Computed values

isolated neutral Ti–Zn diatomic system, lowest potential curve found, separated-atom asymptote set to zero / scalar-relativistic Hartree-Fock (remark: not checked against measurements) / two-body interaction energy at 1.1 Å separation 59.88 eV / two-body interaction energy at 1.2 Å separation 40.71 eV / two-body interaction energy at 1.3 Å separation 28.10 eV / two-body interaction energy at 1.4 Å separation 19.72 eV / two-body interaction energy at 1.5 Å separation 14.16 eV / two-body interaction energy at 1.6 Å separation 10.36 eV
β-Si3N4(10-10) with 2.3 HF/nm² adsorbed on the bare surface, reaction HF(g) → HF(surface, split or whole), surface unit cell of 1.32 nm² / RPBE//r2SCAN+rVV10 (remark: not checked against measurements; a rebuilt layer, which a real surface needn't reach) / mean differential reaction energy over the range from zero to this coverage -4.28 eV / ΔE_r averaged over the coverage interval starting at 1.5 nm⁻² and ending at this coverage -4.39 eV
H2O on bare θ-TaN(0001) with an Ta outermost layer, molecular adsorption, coverage 1.12 nm⁻² / RPBE (remark: the surface is metastable, as it has a lower form; at best metastable, as a reacted form is lower in r2SCAN+rVV10) / shortest O-Ta bond length between adsorbate and surface 2.33 angstrom
2% biaxially tensile-strained free-standing ML 2H-MoS2 containing one Nb_Mo defect / HSE06 (remark: such values missed their lab check) / (0/+) defect level above the top of the valence band -0.25 eV / donor ionization energy (0/+) 2.00 eV / ε(+1/0) − E_vac -6.53 eV / acceptor ionization energy (−/0) 0.60 eV / (−/0) defect level below the bottom of the conduction band 1.15 eV / ε(0/-1) − E_vac -5.67 eV